First-principles data

When Co_4 cluster on the clean RuO2(110) surface (unreacted with the surface) is calculated with PBEsol (remark: the same calculation in r2SCAN+rVV10 missed its lab check; the slab's magnetism may be an artefact), the energy of the heaped or upright form less the flat-lying form is 0.58 eV.
When polar orthorhombic (Pca21) Hf0.5Zr0.5O2 with Lu on 3.12% of the cation sites and Ta on 3.12% of the cation sites (stress-free, one quasi-random Hf15Zr15LuTaO64 cell, single domain, axis 1 the long one and 3 along the polarization as counted from fluorite) is calculated with r2SCAN (remark: not checked against measurements), the d33 is -1.7 pm/V, the d31 is -4.2 pm/V, the d32 is -2.1 pm/V, the d15 is -3.7 pm/V, the d24 is 7.5 pm/V and the piezoelectric strain coefficient d33,f of a laterally clamped film, along c is -3.56 pm/V.
When the reaction O-H* + SiH3Me → O-SiH2Me* + H2 (first ligand exchange) on amorphous SiO2 with 4.1 OH per nm² (1.45 nm² cell) is calculated with transition-state theory on HSE06-D3(BJ)//r2SCAN+rVV10 with a CCSD(T) cluster correction (remark: r2SCAN+rVV10 missed its lab check on barriers; one patch of a glass that a learned potential made), the log10 reaction rate (s⁻¹ per free site, from the gas, 1 Torr, 100 °C) is -15.2, the log10 reaction rate (s⁻¹ per free site, from the gas, 1 Torr, 200 °C) is -11.8, the log10 reaction rate (s⁻¹ per free site, from the gas, 1 Torr, 300 °C) is -9.5, the log10 reaction rate (s⁻¹ per free site, from the gas, 1 Torr, 400 °C) is -7.9, the log10 of the first-order rate constant in s⁻¹ for barrier crossing from the adsorbed state at 100 °C is -12.0 and the log10 of the first-order rate constant in s⁻¹ for barrier crossing from the adsorbed state at 200 °C is -7.1.
We ran LDA on r2SCAN+rVV10 geometries on a wurtzite-type Al0.67Sc0.33N(0001) capacitor with Rh-terminated RhAl(001) electrodes at zero bias (8 cation planes thick, ordered alloy with zigzag chains of the rarer cation, CsCl-type RhAl strained to fit the film, abrupt single-domain model) (remark: not checked against measurements; the electrode is strained by up to 5.3%) and found that its electric field in the film perpendicular to the interfaces (positive in the polarisation direction) is -4.9 MV/cm.
When Y-doped, O-deficient Pca2_1 ZrO2 with Y on 6.25% of cation sites and O vacancies on 1.56% (charge-compensating) plus 3.12% (uncompensated) of the O sites (stress-free, one quasi-random Zr30Y2O61 cell) is calculated with r2SCAN+rVV10, the mean qB(Y) is 2.18 e, the mean qB(Zr) is 2.61 e and the mean qB(O) is -1.35 e.
When Mn-doped polar orthorhombic ZrO2 (Pca2₁) with Mn on 3.12% of cation sites and charge-compensating vacancies on 1.56% of O sites (stress-free, one quasi-random Zr31MnO63 cell) is calculated with r2SCAN (remark: not checked against measurements), the Hill average of the bulk modulus, KH is 199 GPa and the Hill-averaged shear modulus is 99 GPa.
We ran vdW-DF2 on MoO2Cl2(ads) on clean Mo(110) (coverage 0.89 per nm², reacted: split into MoCl (on Mo), 2 × O (on Mo) and Cl (on Mo), 2 Mo-O and 1 Mo-Cl bonds opened) (remark: the same calculation in r2SCAN+rVV10 missed its lab check; other products may be lower) and found that its reactive chemisorption energy, gas-phase reference (negative = exothermic) is -4.10 eV.
We ran DD-PBE0 on r2SCAN geometries on an extra Rh atom in hydrogenated amorphous silicon carbonitride (SiCN:H) with 39% H (charge +1, mean over cells) (remark: not checked against measurements; the glass is a bond-switching model; a lower path may be missing) and found that its barrier to diffuse 10 Å from its lowest-energy site is 2.74 eV.
We ran HSE06 on a vacancy–Sn defect pair (V_O–Sn_Hf) in monoclinic HfO2 (space group P21/c) (on the O site with 3 Hf neighbours at a mean 2.08 Å, net spin 1 μB at charge +1 and 0 μB at charge 0) (remark: one charge is never the lowest (negative U); the host also self-traps holes; such values missed their lab check) and found that its PL band width W(0 K) for hole capture by the 0 state is 0.49 eV.
When the reaction Hf(OtBu)4 → C16H35HfO4* + H* (by C-H scission; Hf(OtBu)4 = tetrakis(tert-butoxo)hafnium) at a full inhibitor layer of pyridine (bound by pyridine → C5H4N* + ½ H2; 4.7 per nm²) on Cu(111) (clean surface) (1.48 nm² cell) is calculated with r2SCAN+rVV10 (remark: the inhibitors move aside, over an unknown barrier), the Bader net atomic charge of the reacting Cu at the saddle point is 0.19 e, the Bader net atomic charge of the reacting C at the saddle point is -0.18 e and the Bader net atomic charge of the reacting H at the saddle point is -0.13 e.
We ran PBEsol on antipolar orthorhombic (Pbca) ZrO2 with Sm on 18.8% of the cation sites and compensating vacancies on 4.69% of the O sites (stress-free, one quasi-random Zr26Sm6O61 cell) (remark: not checked against measurements; a more distorted form of the stress-free antipolar phase is lower) and found that its shortest pseudocubic lattice parameter is 5.123 Å, its intermediate pseudocubic lattice parameter is 5.154 Å and its longest pseudocubic lattice parameter is 5.271 Å.
When gaseous Al(CH2CHCH2)(N(CH3)2)2 (10 Pa in 100 Pa of N2) is calculated with unimolecular rate theory on PBE0-D3(BJ) (remark: the same calculation in ωB97M-V missed its lab check on main-group rates), the log10(total rate constant/s⁻¹) for single-step unimolecular thermal decomposition at 100 °C is -7.6, the log10(total rate constant/s⁻¹) for single-step unimolecular thermal decomposition at 200 °C is -3.3, the log10(total rate constant/s⁻¹) for single-step unimolecular thermal decomposition at 300 °C is -0.5, the log10(total rate constant/s⁻¹) for single-step unimolecular thermal decomposition at 400 °C is 1.5 and the T(k_tot = 0.01 s⁻¹) for one-step unimolecular decomposition is 240 °C.
When an inhibitor layer of butylphosphonic acid (bound by BuPO3H2 → BuPO3H2*) on O-terminated TiN(111) with 1 ML O on the sites of the next N layer and H on 1/3 of the O atoms (1.62 nm² cell) is calculated with RPBE//r2SCAN+rVV10 (remark: r2SCAN+rVV10 missed its lab check on layers' densities and losses), the mean reaction energy of the molecules added between 3.7 and 4.3 per nm² is 0.34 eV, the mean reaction energy of the molecules added between 4.3 and 4.9 per nm² is 1.42 eV and the mean reaction energy of the molecules added between 4.9 and 5.5 per nm² is 2.91 eV.
We ran transition-state theory on ωB97M(2)//ωB97M-V on the gas-phase reaction CdH2 → Cd + H2 (remark: not checked against measurements) and found that its log10 k_uni (s⁻¹) in the high-pressure limit at 200 °C is -20.1, its log10 k_uni (s⁻¹) in the high-pressure limit at 300 °C is -14.1 and its log10 k_uni (s⁻¹) in the high-pressure limit at 400 °C is -9.8.
When the gas-phase ion-pair formation e⁻ + SnCl(NMe2) → SnCl⁺ + NMe2⁻ + e⁻ is calculated with PBE0-D3(BJ)//ωB97X-D3(BJ) (remark: not checked against measurements), the 0 K thermochemical limit for the reaction is 9.47 eV.
When an isolated pair of neutral Mg and Fe atoms (lowest electronic state found, relative to the separate atoms) is calculated with scalar-relativistic Hartree-Fock (remark: not checked against measurements), the E_int at R = 0.15 Å is 10635.9 eV, the E_int at R = 0.2 Å is 6061.0 eV, the E_int at R = 0.25 Å is 3834.8 eV, the E_int at R = 0.3 Å is 2590.5 eV, the E_int at R = 0.35 Å is 1745.2 eV and the E_int at R = 0.4 Å is 1206.2 eV.
When the gas-phase dissociative ionization e⁻ + Htfac → CF3C(OH)CHC(O)CH2 + H⁺ + 2 e⁻ (parent molecule: trifluoroacetylacetone (enol)) is calculated with ωB97M-V//ωB97X-D3(BJ), the 0 K thermochemical limit for the reaction is 17.53 eV.
We ran r2SCAN+rVV10//rev-vdW-DF2 on W(110) with adsorbed SiH3Cl (remark: the same calculation in rev-vdW-DF2 missed its lab check on binding energies; some starts fell apart, so it may be short-lived) and found that its harmonic ΔG_ads at 200 °C, 10 Pa is -2.03 eV, its harmonic ΔG_ads at 300 °C, 10 Pa is -1.77 eV and its harmonic ΔG_ads at 400 °C, 10 Pa is -1.52 eV.
We ran TASK on r2SCAN geometries on ZnO in the P63mc structure containing 8.8×10²⁰ niobium impurities per cubic centimeter on 2.08% of the zinc lattice positions (periodic array of neutral dopants, at the undoped r2SCAN lattice, site symmetry m, no spin-orbit coupling) (remark: not checked against measurements; another form is close in energy, and other methods may prefer it; the Fermi level is uncertain; dopant states pin the Fermi level, so the carrier count is an estimate) and found that its EF − E_CBM is 1.253 eV.
When the gas-phase reaction HF + Si(OCH3)(OSiH3)3 → Si(OH)(OSiH3)3 + CH3F (second reactant: a molecular model of a methoxy group; surface modeled: silica) is calculated with ωB97M-V//ωB97X-D3(BJ), the transmission coefficient κ (Eckart tunneling, highest TS, 100 °C) is 1.6, the transmission coefficient κ (Eckart tunneling, highest TS, 200 °C) is 1.3, the transmission coefficient κ (Eckart tunneling, highest TS, 300 °C) is 1.2 and the transmission coefficient κ (Eckart tunneling, highest TS, 400 °C) is 1.1.
When substitutional Co on the Ti site (Co_Ti) in B2Ti (space group P6/mmm) (rich limits set by the pure elements or spontaneous vacancies, ignoring other compounds) is calculated with r2SCAN (remark: not checked against measurements; may not be converged with the cell's size), the heat of solution of bulk cobalt at the Ti-rich limit is 4.38 eV and the heat of solution of bulk cobalt at the B-rich limit is 1.01 eV.
We ran PW6B95-D3(BJ)//ωB97X-D3(BJ) on the reactant complex of the gas-phase reaction HfCpCl3 + SiF(OH)(OSiH3)2 → Hf(OSiF(OSiH3)2)CpCl2 + HCl (singlet; second reactant: a molecular model of a silanol beside a fluoride; surface modeled: silica) (remark: not checked against measurements) and found that its enthalpy change from the free reactants at 298 K is -62.8 kJ/mol.
We ran detailed balance with unit sticking on rev-vdW-DF2 on Ir(111) with adsorbed AlF (remark: this method missed its lab check on binding energies) and found that its desorption rate constant at 200 °C, log10(k/s⁻¹) is -19.5, its desorption rate constant at 300 °C, log10(k/s⁻¹) is -13.3 and its desorption rate constant at 400 °C, log10(k/s⁻¹) is -9.1.
We ran r2SCAN on Ge migration by the interstitial mechanism in zinc-blende GaAs (space group F-43m) (path: the lowest for long-range travel, charge +2) and found that its E_mig is 1.34 eV.
We ran r2SCAN on heavily zirconium-doped SnO2 (P42/mnm) with 3.12% tin-site substitution (8.6×10²⁰ cm⁻³) (periodic array of neutral dopants, at the undoped r2SCAN lattice, site symmetry mmm) (remark: not checked against measurements) and found that its avg. NN bond length at the Zr atom is 2.091 Å, its shortest Zr nearest-neighbor distance is 2.086 Å, its longest Zr nearest-neighbor bond length is 2.094 Å, its Zr offset from the regular lattice position is 0.00 Å and its ⟨dNN⟩ of the replaced atom in the pure host is 2.064 Å.
We ran harmonic transition-state theory on r2SCAN+rVV10//rev-vdW-DF2 on the formation of MoO* and H2O* from MoO(OH)* and H* on the (001) facet of β-Mo2N terminated by both molybdenum and nitrogen (remark: the same calculation in rev-vdW-DF2 missed its lab check on barriers; the program warned about an electronic state; the saddle is only one stage's, and another may be higher; DFT didn't follow the whole path) and found that its common logarithm of the rate constant of the forward reaction in s⁻¹ per site, at 200 °C and unit coverages is -12.3, its common logarithm of the rate constant of the forward reaction in s⁻¹ per site, at 300 °C and unit coverages is -7.8, its common logarithm of the rate constant of the forward reaction in s⁻¹ per site, at 400 °C and unit coverages is -4.7 and its log10 of the reverse rate coefficient in s⁻¹ per surface site at 300 °C, for unit coverages of the reacting species is 11.4.
When gaseous CrO3 (name: chromium trioxide) is calculated with CCSD(T)//ωB97X-D3(BJ) (remark: not checked against measurements; a large triples correction; spin-contaminated), the adiabatic electron affinity Eea is 3.56 eV and the anion vertical detachment energy is 3.54 eV.
We ran ωB97M-V/SMD//B3LYP-D4 on the Al-O bond-breaking reaction in aqueous etching of Al silicate by the F⁻ ion (cluster model Al(OH)2(H2O)-OSi(OH)3) (3 further explicit waters, etchant at 1 mol/L, a path on which the metal first binds the new group) (remark: this method missed its lab check; the change with temperature is unreliable; the metal has fewer neighbors than in many solids, so may react far more easily than its film; the metal may hold too few waters; ωB97M-V's barriers on metals are below measured ones; forms with a further bridge, which can be much lower, were left out) and found that its activation free energy at 80 °C (largest rise from the reactants or any earlier minimum) is 69.7 kJ/mol and its log10(k_Eyring/s⁻¹) per bond at 80 °C with 1 mol/L etchant is 2.6.
When gaseous NsBu2 (name: di-sec-butylaminyl radical) is calculated with CCSD(T)//ωB97X-D3(BJ), the adiabatic electron affinity Eea is 0.90 eV.
When orthorhombic Pca2₁ ZrO2 ((011) film at -3% biaxial strain, single domain, axis 1 the long one and 3 along the polarization as counted from fluorite) is calculated with r2SCAN+rVV10 (remark: not checked against measurements), the out-of-plane d33,f of a substrate-clamped film is -1.57 pm/V.
We ran r2SCAN + a Boltzmann size-effect model on Ni2Si2Y (space group I4/mmm) ((101) top surface, current along [010], single crystal with fully diffuse surfaces) (remark: not checked against measurements; its bulk resistivity comes from a calculation that missed its lab check) and found that its thin-film resistivity at 295 K and 5 nm thickness is 35.2 uOhm cm, its thin-film resistivity at 295 K and 10 nm thickness is 27.9 uOhm cm and its thin-film resistivity at 295 K and 20 nm thickness is 24.2 uOhm cm.
We ran RPBE ΔSCF on r2SCAN+rVV10 geometries on a surface Ru atom (bonded to 9 Ru, and to S of the adsorbate; 0.1 Å above the adsorbate-free surface's top heavy atom; one of 2 alike) beside intact adsorbed H2S on bare Ru(0001) slab (coverage 0.99 per nm²) (remark: at best metastable, as a reacted form is lower) and found that its Ru 3d5/2 BE (vs. EF, one-point calibration to experiment) is 279.75 eV and its Ru 3d5/2 binding energy shift relative to the substrate peak is -0.25 eV.